| Crystal | Case | Method | Nearest-neighbour H_ads–Co_surf distance [Å] |
|---|---|---|---|
| atomic H adsorbed on Al/Co-terminated CoAl(110) precovered with 17.6 Co per nm² | 0.91 nm² cell | rev-vdW-DF2 | 1.75 |